First-principles data

| Crystal | System | Functional | Remark | Binding energy Eb referenced to an isolated O atom, positive for a bound state, with the defect charge unchanged at +1 [eV] | Binding energy Eb referenced to an isolated O atom, positive for a bound state, with the defect charge unchanged at 0 [eV] | Binding energy Eb referenced to an isolated O atom, positive for a bound state, with the defect charge unchanged at -1 [eV] | Binding energy of O in the p-type limit (EF at the GaN VBM, free-atom reference, positive if bound) [eV] | O binding energy Eb (free-atom reference, positive if bound, EF at GaN midgap) [eV] | Oxygen binding energy referenced to the isolated atom in the n-type limit (Fermi energy at the CBM of GaN, positive if favorable) [eV] |
|---|---|---|---|---|---|---|---|---|---|
| N vacancy with added O near the interface of Si₃N₄ on the polar faces of GaN | 1.4 Å inside the a-Si₃N₄ layer, measured from interface 2 with the N-face (0001̄) of GaN | HISS | one site in one model; not checked against measurements | 7.79 | 7.46 | 8.40 | 7.79 | 7.79 | 8.40 |